amorphous InGaZnO4 generated with a cooling rate of 3 K/ps, H atom (of a hydroxyl; nearest O at 0.974 and 2.02 Å; its O has Ga at 1.88 Å (which has 4 O), Zn at 2.09 Å (4 O), Zn at 2.39 Å (4 O)) at interstitial H (charge +1; as a hydroxyl; nearest metals Zn at 2.6 Å, Ga at 2.6 Å, Zn at 2.7 Å, In at 2.8 Å and In at 3.2 Å)
functional: r2SCAN meta-GGA
remark: such values missed their lab check, which had only other elements; a learned potential made the glass; includes a lasting rearrangement of the glass
quadrupole coupling C_Q of ²H: 0.270 MHz
field-gradient asymmetry η: 0.02